{"compound": "monoclinic Cd4 Ge1 O8 Sn1", "space_group": "C2/m, no. 12", "method": "r2SCAN meta-GGA", "remark": "doubtful", "harmonic mean of the directional hole effective masses [m_0]": 1.587}
{"compound": "orthorhombic Br1 Cs4 H3", "space_group": "Pmmm, no. 47", "method": "r²SCAN+D4", "remark": "doubtful", "harmonic mean of the directional hole effective masses [m_0]": 0.973}
{"compound": "hexagonal Ca2 I6 Sr1", "space_group": "P-6, no. 174", "method": "r2SCAN meta-GGA", "remark": "doubtful", "harmonic mean of the directional hole effective masses [m_0]": 0.986}
{"compound": "trigonal As2 Na2 Th1", "space_group": "P-3m1, no. 164", "method": "WC", "remark": "doubtful", "harmonic mean of the directional hole effective masses [m_0]": 0.939}
{"compound": "K2AlGaTe4", "space_group": "I-42m", "method": "r²SCAN+D3(BJ)-ATM", "harmonic mean of the directional hole effective masses [m_0]": 0.603}
{"compound": "monoclinic Cd2 Cs2 O1 Se2", "space_group": "C2/m, no. 12", "method": "DFT-LDA", "harmonic mean of the directional hole effective masses [m_0]": 0.553}
{"compound": "PbHg2TeSSe", "space_group": "P21", "method": "HLE17", "harmonic mean of the directional hole effective masses [m_0]": 1.450}
{"compound": "MgSnPAs", "space_group": "I212121", "method": "r2SCAN meta-GGA", "harmonic mean of the directional hole effective masses [m_0]": 0.268, "arithmetic mean of the Voigt and Reuss shear moduli [GPa]": 27.44, "E_Hill [GPa]": 71.15, "isotropic Poisson ratio (VRH)": 0.296, "polycrystalline P-wave velocity [km/s]": 4.906}
{"compound": "monoclinic Cd2 Mg2 S3 Se1", "space_group": "C2, no. 5", "method": "TASK", "harmonic mean of the directional hole effective masses [m_0]": 0.653}
{"compound": "Cd2PbS2Te", "space_group": "I-4m2", "method": "DFT (PBEsol)", "remark": "doubtful", "harmonic mean of the directional hole effective masses [m_0]": 1.057}
{"compound": "RbPbIrH6", "space_group": "F-43m", "method": "r2SCAN meta-GGA", "remark": "doubtful", "harmonic mean of the directional hole effective masses [m_0]": 3.394}
{"compound": "orthorhombic Ag1 Ba1 Sc1 Se2 Te1", "space_group": "Cmc21, no. 36", "method": "r2SCAN meta-GGA", "harmonic mean of the directional hole effective masses [m_0]": 0.579, "max. Γ phonon freq. (computed cell) [cm⁻¹]": 222.4, "energy relative to the composition-weighted average of BaScAgSe3 and BaScAgTe3 in their Cmcm forms [meV atom⁻¹]": 4.868}
{"compound": "tetragonal Mg2 P2 Sr1", "space_group": "I4/mmm, no. 139", "method": "DFT (PBEsol)", "harmonic mean of the directional hole effective masses [m_0]": 0.452, "arithmetic mean of the Voigt and Reuss shear moduli [GPa]": 14.55, "E_Hill [GPa]": 39.69, "elastic stiffness constant C11 [GPa]": 119.7, "elastic stiffness constant C12 [GPa]": 13.89}
{"compound": "orthorhombic In1 O3 Sc1", "space_group": "Pna21, no. 33", "method": "HSE06 hybrid DFT", "remark": "doubtful", "harmonic mean of the directional hole effective masses [m_0]": 1.959}
{"compound": "Hg2Zn3Se2Te3", "space_group": "R3m", "method": "MGGAC", "harmonic mean of the directional hole effective masses [m_0]": 0.284}
{"compound": "rhombohedral B2 K1 Nb1 O6", "space_group": "R-3, no. 148", "method": "DFT (PBEsol)", "remark": "doubtful", "harmonic mean of the directional hole effective masses [m_0]": 3.897}
{"compound": "cubic Ba4 O12 Pb1 Zr3", "space_group": "Im-3m, no. 229", "method": "DFT (PBEsol)", "remark": "doubtful", "harmonic mean of the directional hole effective masses [m_0]": 1.227}
{"compound": "monoclinic Ni1 O6 Zn5", "space_group": "C2/m, no. 12", "method": "r2SCAN meta-GGA", "harmonic mean of the directional hole effective masses [m_0]": 1.044, "maximum atom-resolved spin moment [Bohr magnetons]": 1.659}
{"compound": "tetragonal Ge1 Mg2 Sb4 Si1", "space_group": "I-4, no. 82", "method": "r²SCAN+D3(BJ)-ATM", "harmonic mean of the directional hole effective masses [m_0]": 0.175}
{"compound": "rhombohedral As1 Ga5 P3 Sb1", "space_group": "R3m, no. 160", "method": "r2SCAN meta-GGA", "remark": "doubtful: the gap is so narrow that the bands may be inverted", "harmonic mean of the directional hole effective masses [m_0]": 0.178}
{"compound": "triclinic Br1 Cl1 Hf1 S2", "space_group": "P1, no. 1", "method": "DFT-LDA", "harmonic mean of the directional hole effective masses [m_0]": 2.012}
{"compound": "In3YSb2Se6", "space_group": "Cm", "method": "DFT-LDA", "harmonic mean of the directional hole effective masses [m_0]": 0.246}
{"compound": "Zn5CdTe6", "space_group": "P31m", "method": "r2SCAN meta-GGA", "harmonic mean of the directional hole effective masses [m_0]": 0.273, "max. Γ phonon freq. (computed cell) [cm⁻¹]": 182.5, "energy relative to the composition-weighted average of ZnTe and CdTe in their P63mc forms [meV atom⁻¹]": 4.331}
{"compound": "Si2GeS6", "space_group": "Fdd2", "method": "DFT (PBEsol)", "remark": "doubtful", "harmonic mean of the directional hole effective masses [m_0]": 1.641}
{"compound": "monoclinic Cd1 S2 Se2 Zn3", "space_group": "Pm, no. 6", "method": "r2SCAN meta-GGA", "harmonic mean of the directional hole effective masses [m_0]": 0.392}
{"compound": "cubic Pt1 Ta1 Tl1", "space_group": "F-43m, no. 216", "method": "DFT (PBEsol)", "remark": "doubtful", "harmonic mean of the directional hole effective masses [m_0]": 0.561}
{"compound": "monoclinic Cd1 I6 Mg2", "space_group": "C2/m, no. 12", "method": "r²SCAN+D3(BJ)", "remark": "doubtful", "harmonic mean of the directional hole effective masses [m_0]": 0.762}
{"compound": "tetragonal Ag1 Br2 Rb1", "space_group": "P4/nmm, no. 129", "method": "r2SCAN meta-GGA", "harmonic mean of the directional hole effective masses [m_0]": 1.071}
{"compound": "BaCaF4", "space_group": "Cmcm", "method": "r²SCAN+D3(BJ)", "remark": "doubtful", "harmonic mean of the directional hole effective masses [m_0]": 4.458}
{"compound": "monoclinic K3 La3 S3 Se2 Te1", "space_group": "Cm, no. 8", "method": "PBEsol+D3(BJ)", "harmonic mean of the directional hole effective masses [m_0]": 0.742}
{"compound": "Fr2MgZnI6", "space_group": "P-3m1", "method": "r2SCAN meta-GGA", "harmonic mean of the directional hole effective masses [m_0]": 1.047, "max. Γ phonon freq. (computed cell) [cm⁻¹]": 225.9, "energy relative to the composition-weighted average of FrMgI3 and FrZnI3 in their P63/mmc forms [meV atom⁻¹]": -0.037}
{"compound": "hexagonal As1 Be1 Cs1", "space_group": "P63/mmc, no. 194", "method": "WC", "harmonic mean of the directional hole effective masses [m_0]": 0.324, "arithmetic mean of the Voigt and Reuss shear moduli [GPa]": 29.08, "E_Hill [GPa]": 70.01, "total-energy difference E − E_C2/m [meV atom⁻¹]": 92.14, "isotropic Poisson ratio (VRH)": 0.204}